Computed values

GaTlZnSe2Te2 in C2 | DFT (LDA) (remark: doubtful: the gap is so narrow that the bands may be inverted) | electron effective mass m*: 0.17 m0
Cu3YLa2O6 in C2/m, +3% biaxial strain in the (001) plane, other dimensions held | DFT-PBEsol (remark: doubtful) | electron effective mass m*: 0.78 m0